## reaction AlH3(N(CH3)3)* → AlH3* + N(CH3)3* on Al-terminated γ-TiAl(110) precovered with 8.8 Cl per nm², simulation cell of 1.37 nm² in the surface plane
harmonic transition-state theory on rev-vdW-DF2 results
remark: this method missed its lab check on clean surfaces' barriers; the surface itself rearranges; the layer rearranges into a lower form than its reference; an adsorbed state may be short-lived; it may split as it lands; the layer has a lower arrangement that the search missed; counts from the reactant's rearranged layer; the search may have missed a lower arrangement of the layer; may include a further rebuilding of the surface; the layer is metastable; only an estimate, as no saddle converged; may be too fast, as any rise to the separated fragments isn't counted
log10 of the forward rate constant in s⁻¹ (200 °C): 2.3
log10 of the forward rate constant in s⁻¹ (300 °C): 4.3
log10 of the forward rate constant in s⁻¹ (400 °C): 5.7

## amorphous In-Zn-O with In:Zn = 1:3, O atom (bonded to 4 Zn; 3.88 Å from the defect) at an O vacancy holding two H (charge 0; as two H on metals; the missing O was bonded to 3 In and 1 Zn; nearest metals In at 1.7 Å, Zn at 2.3 Å, In at 2.4 Å, In at 2.7 Å and In at 3.6 Å)
r2SCAN meta-GGA results
remark: not checked against measurements; a learned potential made the glass; with the core hole its sign may differ
initial-state O 1s binding-energy shift (relative to its element's mean in the defect-free film): -0.21 eV
initial-state O 1s binding-energy shift (relative to the same atom without the defect): -0.03 eV

## Ru substituting for Co at the coincidence interface between O-terminated α-quartz SiO2(0001) and B20 CoSi(001), interfacial solute density of one atom per 1.54 nm², 8:7 surface cells in coincidence at 0°, SiO2 side strained by 2.9% and 1.8%
r2SCAN meta-GGA results
remark: not checked against measurements; an idealized interface, with no sites tried inside the SiO2; the partner has distorted; r2SCAN probably overstates its magnetism; the host has moments that may be an artifact; the interface was relaxed in a higher electronic state
segregation energy from a substitutional site in bulk CoSi (negative if bound) (most stable site): -0.72 eV

## Mo-doped Σ27 (115)[1-10] symmetric tilt grain boundary in fcc Cu, Cu-site substitution, solute areal density 1.0 nm⁻²
PBEsol + Landauer transport results
remark: the same calculation in r2SCAN missed its lab check on pure metals' clean boundaries; may depend on the cell's size; what a magnetic solute adds depends strongly on the functional; the functionals differ on the solute's moment; may not be converged; the boundary changed form in its last relaxation; its magnetic state is unsure
specific resistance of one spin channel alone (spin up): 0.846 fΩ m²
specific resistance of one spin channel alone (spin down): 0.846 fΩ m²

## a-SiO2 with 4.1 F atoms/nm², etch step (*O)2SiF2 + HCl(g) → (*O)SiClF2 + *OH (HCl breaking the Si-O back bond; once the site has reacted with 1 HF), at the Si atom initially bonded to two F (1.56, 1.57 Å) and two O (1.60, 1.60 Å), 1.60 Å bond cleaved, 1.45 nm² surface cell
r2SCAN+rVV10 results
remark: one patch of a glass that a learned potential made; one site of one small amorphous model; the surface is metastable, as it has a lower form
Si-Cl distance at the transition state (a bond that the reaction forms): 2.43 Å
O-H distance at the transition state (a bond that the reaction forms): 1.08 Å
Cl-H distance at the transition state (a bond that the reaction breaks): 1.73 Å
Si-O distance at the transition state (a bond that the reaction breaks): 1.77 Å
lower bound on the transition state's imaginary frequency: 207 cm-1

## fluorite CaF2, Y-vacancy pair (YCa–VF), most stable geometry for each charge state
DD-r2SCAN results
remark: not checked against measurements
relaxation volume (charge +1, Fermi level at the valence band top): 0.6 Å³
relaxation volume (charge +1, Fermi level at the conduction band bottom): 12.0 Å³

## orthorhombic Sb2Se3, Ge substitutional on Se (GeSe), substitutional on Wyckoff letter c (multiplicity 4), antimony coordination number 3, mean neighbour distance 2.87 Å
r2SCAN+rVV10 with HSE06 band edges results
remark: a further charge may be stable
highest stable charge: 4 e
lowest stable charge: -2 e

## Ag-doped Σ3 (111)[1-10] symmetric tilt grain boundary of fcc Rh, replacing Rh at the grain-boundary plane, solute density 1/0.75 nm⁻²
r2SCAN meta-GGA results
remark: this method missed its lab check
segregation energy from a substitutional site in bulk Rh (negative if bound): -0.09 eV

## chlorine substituting for oxygen in amorphous indium gallium oxide with In:Ga = 2:1, on a host O site, original nearest neighbours Ga (1.86 Å), Ga (1.94 Å) and In (2.26 Å)
DD-PBE0 results
remark: a learned potential made the glass; not checked against measurements; one site in one model; includes a lasting rearrangement of the glass
Fermi level, counted upwards from the conduction band minimum, at which the ion takes two electrons and parts into a neutral O vacancy and a distant ion (charge +1): 0.88 eV

## tetragonal SrTiO3, Ti vacancy (VTi), M_tot = 0 μ_B at q = 0, M_tot = 1 μ_B at q = -1, metastable state at q = 0
r2SCAN meta-GGA results
remark: a lower electronic state was found; one charge is never the lowest (negative U); one charge would lose its carrier to a band; depends on the cell's size; the host itself traps this carrier about as well; may include a distortion of the host itself; this method missed its lab check
transition level above valence band (0/-1): -0.38 eV
transition level below conduction band (0/-1): 2.68 eV

## adsorbate-free (100) surface of Si0.5Ge0.5 with p(2×2)-ordered tilted dimers, Cl atom (bonded to Ta; Cl-Ta 2.25 Å) of intact adsorbed TaCl5, surface concentration Γ = 0.82 nm⁻²
r2SCAN on r2SCAN+rVV10 geometries results
remark: one random arrangement of the alloy; partly dissociated, with a bond stretched by over 18%
Bader charge of Cl (ground state): -0.47 e

## MgCl2(10-14) surface, ligand transfer Cl* + SiI(CH3)3 → I* + SiCl(CH3)3, which hands I to a top Mg atom (originally bonded to 5 Cl), lateral cell area of 1.56 nm²
rev-vdW-DF2//r2SCAN+rVV10 results
remark: not checked against measurements
adsorption energy before reaction (negative if bound): -0.57 eV
reaction energy (from the separated reactants to the separated products): 0.02 eV
reaction energy (from the separated reactants to the adsorbed products, before desorption): 0.04 eV

## hydroxylated anatase TiO2(001) slab with 4.7 terminally bound OH per nm² of surface, surface Ti atom (bonded to 6 O; 1.5 Å below the adsorbate-free surface's top heavy atom) beside intact adsorbed MoF6, surface concentration Γ = 0.78 nm⁻²
r2SCAN ΔSCF on r2SCAN+rVV10 geometries results
remark: its lab check passed, but had no case like this; the real surface's full reconstruction is left out; at best metastable, as a reacted form is lower; less sure for a transition metal in a compound
core-level Ti 2p3/2 binding-energy shift (relative to the substrate's own line): -0.03 eV
initial-state part of the Ti 2p3/2 shift (relative to the substrate's own line): -0.32 eV
final-state (screening) part of the Ti 2p3/2 shift (relative to the substrate's own line): 0.29 eV

## zinc-blende GaAs (F-43m), B-vacancy pair (BGa–VGa), charge -1, Cs symmetry, local vibrational mode: the 2nd highest of 3
r2SCAN meta-GGA results
harmonic wavenumber: 474 cm-1
harmonic wavenumber (64-site cell, one k-point): 483 cm-1
harmonic wavenumber (¹⁰B in place of ¹¹B at the defect's B): 496 cm-1

## a free-standing (210) film of 8 cation layers cut from antipolar orthorhombic (Pbca) HfO2, indexed on a 10.0 × 5.2 × 5.0 Å cell, with 3 H2O taken up on each face per 73 Å² cell
r2SCAN+rVV10 results
remark: not checked against measurements
spacing between cation layers 1 and 2 (counted from the surface, mean of both faces): 1.504 Å
spacing between cation layers 2 and 3 (counted from the surface, mean of both faces): 2.081 Å
spacing between cation layers 3 and 4 (counted from the surface, mean of both faces): 1.539 Å
spacing between cation layers 4 and 5 (counted from the surface, mean of both faces): 2.067 Å

## reaction Me-amd* → CH3CNCH3* + CH3N* on Co/Si-terminated CoSi2(110), Me-amd: N,N'-dimethylacetamidinate
RPBE//rev-vdW-DF2 results
remark: not checked against measurements
reaction energy (each species adsorbed separately): -0.65 eV

## amorphous In-Ga-O with In:Ga = 3:1, O atom (bonded to 2 In and 2 Ga; 3.38 Å from the defect) at an O vacancy (charge +2; the missing O was bonded to 2 In and 1 Ga; nearest metals In at 2.3 Å, Ga at 2.3 Å, In at 2.4 Å, Ga at 3.2 Å and In at 3.4 Å)
LAK on r2SCAN geometries results
remark: such values missed their lab check; a learned potential made the glass; includes a lasting rearrangement of the glass
quadrupole coupling C_Q of ¹⁷O: 1.95 MHz

## hydroxylated wz-ZnO(0001) (5.6 μ-OH nm⁻²), surface O atom (bonded to Zn, and to Ti of the adsorbate; 0.6 Å above the adsorbate-free surface's top heavy atom) beside the adsorbed product of the step O-H* + Ti(OiPr)4 → O-Ti(OiPr)3* + iPrOH, surface concentration Γ = 0.92 nm⁻²
PBEsol ΔSCF on r2SCAN+rVV10 geometries results
remark: its lab check passed, but had no case like this; the slab has an unscreened polarization field; the slab's own field lowers the top's lines by roughly 0.2 eV against the substrate's; the product may have lower forms
core-level O 1s binding energy (from the vacuum level of the adsorbate-free surface, calibrated to one measured line): 532.79 eV
core-level O 1s binding-energy shift (relative to the substrate's own line): -0.73 eV

## amorphous In-Zn-O with In:Zn = 2:1, O atom (of a hydroxyl; neighbours Zn at 2.04 Å (which has 4 O), In at 2.21 Å (6 O), In at 2.27 Å (5 O); H at 0.981 Å; 0.98 Å from the defect) at interstitial H (charge +1; as a hydroxyl; nearest metals Zn at 2.4 Å, Zn at 2.5 Å, In at 2.6 Å, In at 2.7 Å and In at 2.9 Å), broadening width 1 eV, energies corrected to reproduce the experimental peak in ZnO
r2SCAN with a full core hole results
remark: such values missed their lab check; a learned potential made the glass
onset of the O K-edge absorption (where the cross-section reaches 0.25 Mb): 533.80 eV
centroid of the O K-edge absorption (over 528 to 548 eV): 539.09 eV
peak energy of the O K-edge absorption (1st of 2 peaks): 536.4 eV
peak energy of the O K-edge absorption (2nd of 2 peaks): 546.0 eV

## zinc-blende ZnSe, Al-vacancy pair (AlZn–VZn), most stable geometry for each charge state
HSE06 hybrid DFT results
remark: not checked against measurements
change in formation energy at a hydrostatic volume change of -1.5% (charge 0): -55 meV
change in formation energy at a hydrostatic volume change of +1.5% (charge 0): 37 meV
change in formation energy at -2% biaxial strain in the (001) plane in the most favourable orientation (charge 0): -121 meV
change in formation energy at +2% biaxial strain in the (001) plane in the most favourable orientation (charge 0): -8 meV
change in formation energy at -1% strain under uniaxial stress along [110] in the most favourable orientation (charge 0): -39 meV
change in formation energy at +1% strain under uniaxial stress along [110] in the most favourable orientation (charge 0): -1 meV

## Mn at a (11-24)[1-100] STGB in hcp Ru, areal solute density 1.55 atoms/nm²
RPBE results
remark: the same calculation in r2SCAN missed its lab check; the functionals disagree on the sign
segregation energy from its most stable site in bulk Ru (negative if bound) (most stable site): -0.20 eV

## lanthanum-doped ZrO2 in the polar Pca2_1 phase, La on 12.5% of cation sites with compensating V_O on 3.12% of O sites, epitaxial constraint: polar phase (001), biaxial strain -2%, orientation of lowest energy for this phase, 1 SQS, Zr28La4O62
r2SCAN meta-GGA results
remark: not checked against measurements; the best-oriented polar phase is strongly distorted
energy relative to the monoclinic film: -28.3 meV per formula unit

## θ-Al2O3 (C2/m), Hf-N pair (HfAl–NO), most stable geometry for each charge state
DD-r2SCAN results
remark: the supercell may bias an open shell's anisotropy; not checked against measurements
slope of the formation energy with tensile biaxial strain in the (001) plane (charge -1, Fermi level at the valence band top): -361 meV/%
slope of the formation energy with tensile strain under uniaxial stress along [100] (charge -1, Fermi level at the valence band top): -110 meV/%

## pre-reaction complex of the gas-phase ligand exchange SiH2(OCH3)2 + AlH3 → SiH3OCH3 + AlH2(CH3O), singlet spin state
PBE0-D3(BJ)//ωB97X-D3(BJ) results
remark: not checked against measurements
enthalpy at 298 K relative to the separated reactants: -92.4 kJ/mol